[vdW-DF2] WNi (Pmma): volume = 14.3 Å³/atom
[DFT-PBEsol] VAlO₂ (R3̄m): volume = 10.3 Å³/atom
[r2SCAN+D3(BJ)-ATM] Li₂LaInO₄ (I4̄2m): volume = 12.4 Å³/atom
[TM] BaCu₂Te₂ (I4/mmm): volume = 24.7 Å³/atom
[B3LYP+SOC] Cu₆SnWSe₄S₄ (Imm2): volume = 22.9 Å³/atom
[DFT-r2SCAN] Y₃Zn₂CdIn₆ (C2/m): volume = 22.9 Å³/atom
[DFT-PBEsol] Rb₂SrPb₂Se₄ (C2/m): volume = 33.6 Å³/atom
[DFT-r2SCAN] Zn2GaAl2 (P2/m): volume = 16.5 Å³/atom
[MACE-MPA-0 (machine-learned potential)] Sr₃Ti₂GeO₉ (P3̄m1): volume = 11.9 Å³/atom
[DFT-r2SCAN] La4Mg3Ga (R-3m): volume = 30.1 Å³/atom
[DFT-PBEsol] SrCaRh4Sn4 (Cmmm), +1.5% uniaxial strain along [001]: volume = 21.8 Å³/atom
[DFT-PBEsol] PbGe₂Te₃ (Cm): volume = 28.8 Å³/atom